Calculated properties

With HSE, we obtain for cubic Pd3Co in No. 221 a calculated E_gap of 0.00 eV.